Simulation summary

- SnSr7Sb2O2 (I4/mmm), spin polarisation off: r2SCAN ρ 4.77 g cm⁻³, cohesive energy E_c 3.98 eV/atom
- Sr2AgCoN2 (Pmmm): r2SCAN ρ 5.60 g cm⁻³, formation energy with respect to competing phases 102 meV atom⁻¹, cohesive energy E_c 3.93 eV/atom